Calculated properties

Within DFT-PBEsol, InGa3AlP5 (Imm2, orthorhombic) (remark: without LO-TO splitting) is found to have a highest phonon wavenumber at q = 0 (without LO–TO splitting) of 444 cm^-1.
NbRuAu (Cmcm) was studied in MACE-MPA-0 (machine-learned potential) (remark: without LO-TO splitting), where its highest phonon wavenumber at q = 0 (without LO–TO splitting) equals 189 cm^-1.
SrGa6 (P4/nbm, tetragonal) was studied in DFT-PBEsol (remark: without LO-TO splitting), where its highest phonon wavenumber at q = 0 (without LO–TO splitting) equals 247 cm^-1.
Ti4SiC2Sb (P-6m2, hexagonal) was studied in DFT-PBEsol (remark: without LO-TO splitting), where its highest phonon wavenumber at q = 0 (without LO–TO splitting) equals 628 cm^-1.
Within PET-OMAD-S (machine-learned potential), Ag2HgGeS3Te (Cm, monoclinic) (remark: without LO-TO splitting) is found to have a highest phonon wavenumber at q = 0 (without LO–TO splitting) of 360 cm^-1.
Ti2RhN (R-3m, rhombohedral) was studied in MACE-MPA-0 (machine-learned potential) (remark: without LO-TO splitting), where its highest phonon wavenumber at q = 0 (without LO–TO splitting) equals 443 cm^-1.
AgCu (Cmmm, orthorhombic) was studied in PET-MAD-S 1.6 (machine-learned potential) (remark: without LO-TO splitting), where its highest phonon wavenumber at q = 0 (without LO–TO splitting) equals 233 cm^-1.
Sr2Ag (C2/m, monoclinic) was studied in DFT-PBEsol (remark: without LO-TO splitting), where its highest phonon wavenumber at q = 0 (without LO–TO splitting) equals 114 cm^-1.
ScPtAg (P4/nmm, tetragonal) was studied in DFT-PBEsol (remark: without LO-TO splitting), where its highest phonon wavenumber at q = 0 (without LO–TO splitting) equals 233 cm^-1.
ScZrIn (P6_3/mmc, hexagonal) was studied in PET-OMat-S (machine-learned potential) (remark: without LO-TO splitting), where its highest phonon wavenumber at q = 0 (without LO–TO splitting) equals 223 cm^-1.
Mg2RhAu (P4/mmm, tetragonal) was studied in MACE-MPA-0 (machine-learned potential) (remark: without LO-TO splitting), where its highest phonon wavenumber at q = 0 (without LO–TO splitting) equals 296 cm^-1.
Within DFT-PBEsol, LaTlSeTe (R3m, rhombohedral) (remark: without LO-TO splitting) is found to have a highest phonon wavenumber at q = 0 (without LO–TO splitting) of 145 cm^-1.
Within PET-OMat-S (machine-learned potential), Fe7Ni2 (P-3m1) (remark: without LO-TO splitting) is found to have a highest phonon wavenumber at q = 0 (without LO–TO splitting) of 266 cm^-1.
Au5BiS4 (P-1) was studied in PET-MAD-S 1.6 (machine-learned potential) (remark: without LO-TO splitting), where its highest phonon wavenumber at q = 0 (without LO–TO splitting) equals 345 cm^-1.
Na5HCl4 (I4/mmm, tetragonal) was studied in WC (remark: without LO-TO splitting), where its highest phonon wavenumber at q = 0 (without LO–TO splitting) equals 704 cm^-1.
Within MACE-MPA-0 (machine-learned potential), Ba2AgSbO6 (I4/m, tetragonal) (remark: without LO-TO splitting) is found to have a highest phonon wavenumber at q = 0 (without LO–TO splitting) of 612 cm^-1.
Within PET-MAD-S 1.6 (machine-learned potential), Cs2SnCl2At2 (I4/mmm) (remark: without LO-TO splitting) is found to have a highest phonon wavenumber at q = 0 (without LO–TO splitting) of 109 cm^-1.
Within PET-MAD-S 1.6 (machine-learned potential), Pt2AgGa2 (P4/mbm, tetragonal) (remark: without LO-TO splitting) is found to have a highest phonon wavenumber at q = 0 (without LO–TO splitting) of 240 cm^-1.
Within PET-OMat-S (machine-learned potential), Ca2Au2Al (C2/c, monoclinic) (remark: without LO-TO splitting) is found to have a highest phonon wavenumber at q = 0 (without LO–TO splitting) of 283 cm^-1.
Within MACE-MPA-0 (machine-learned potential), Ta2Pd4Au3 (C2/m, monoclinic) (remark: without LO-TO splitting) is found to have a highest phonon wavenumber at q = 0 (without LO–TO splitting) of 174 cm^-1.
Within DFT-PBEsol, GaAl3P2Sb2 (Cm, monoclinic) (remark: without LO-TO splitting) is found to have a highest phonon wavenumber at q = 0 (without LO–TO splitting) of 423 cm^-1.
Within MACE-MPA-0 (machine-learned potential), Ta3Ru4Al (P4/mmm, tetragonal) (remark: without LO-TO splitting) is found to have a highest phonon wavenumber at q = 0 (without LO–TO splitting) of 339 cm^-1.
Within PET-OMAD-S (machine-learned potential), Ti2Mo3Si4 (P21/c) (remark: without LO-TO splitting) is found to have a highest phonon wavenumber at q = 0 (without LO–TO splitting) of 462 cm^-1.
Co8N (Fm-3m, cubic) was studied in MACE-MPA-0 (machine-learned potential) (remark: without LO-TO splitting), where its highest phonon wavenumber at q = 0 (without LO–TO splitting) equals 519 cm^-1.
Within PET-OMat-S (machine-learned potential), RbLiTeCl6 (P312, trigonal) (remark: without LO-TO splitting) is found to have a highest phonon wavenumber at q = 0 (without LO–TO splitting) of 288 cm^-1.
Within DFT-PBEsol, In2Al3As5 (Cm, monoclinic) (remark: without LO-TO splitting) is found to have a highest phonon wavenumber at q = 0 (without LO–TO splitting) of 354 cm^-1.
Within DFT-PBEsol, SrScCuSSe2 (Cmcm, orthorhombic) (remark: without LO-TO splitting) is found to have a highest phonon wavenumber at q = 0 (without LO–TO splitting) of 281 cm^-1.
Within SevenNet-0+D3(BJ) (machine-learned potential), YCuSTe (P2_1/c, monoclinic) (remark: without LO-TO splitting) is found to have a highest phonon wavenumber at q = 0 (without LO–TO splitting) of 285 cm^-1.
Within MACE-MPA-0 (machine-learned potential), CoCu5Al (R3m, rhombohedral) (remark: without LO-TO splitting) is found to have a highest phonon wavenumber at q = 0 (without LO–TO splitting) of 297 cm^-1.
Within DFT-PBEsol, Pb6Se5Te (C2/m, monoclinic) (remark: without LO-TO splitting) is found to have a highest phonon wavenumber at q = 0 (without LO–TO splitting) of 136 cm^-1.
YZrN2 (R-3m) was studied in DFT-PBEsol (remark: without LO-TO splitting), where its highest phonon wavenumber at q = 0 (without LO–TO splitting) equals 546 cm^-1.
Within DFT-PBEsol, Y2ScN3 (Immm, orthorhombic) (remark: without LO-TO splitting) is found to have a highest phonon wavenumber at q = 0 (without LO–TO splitting) of 529 cm^-1.